Computed values

formula	space group	case	expt.	method	result
Hg2Zn3S5	P1	neutral Hg-on-S antisite (site 2 of 5), 30-atom cell	-	WC	calculated largest energy gap near the Fermi level 0.602 eV; calculated HOMO-LUMO energy gap ΔEHL 0.000 eV
FeAlLa2O6	P4/mmm	-	-	PET-OMat-S (machine-learned potential)	volume 11 A^3/atom
indium phosphide	-	(110) facet, 6.3 Å thick film	InP (F-43m): band gap 1.3 eV (p-type)	HSE06@PBE	calculated Eg (direct) 1.783 eV
Al3InO6	R3	-	-	DFT (r2SCAN)	calculated largest energy gap near the Fermi level 4.236 eV; calculated HOMO-LUMO energy gap ΔEHL 4.236 eV
ReMo4	C2/m	(100) facet, 6.4 Å thick film	-	DFT-PBEsol	vacuum work function 4.3 eV
manganese bismuth	P63/mmc	-	saturation moment per atom 1.98 μB (0 K)	WC	magnetization M 1.7 μ_B/atom
titanium monosilicide	Cmmm	(010) facet, 8.1 Å thick film	-	DFT (LDA)	average DOS within approximately ±0.2 eV of the Fermi level 0.836 states/eV per atom
Ca5Sr	C2/m	-	-	vdW-DF-cx	average DOS within approximately ±0.4 eV of the Fermi level 1.112 states/eV per atom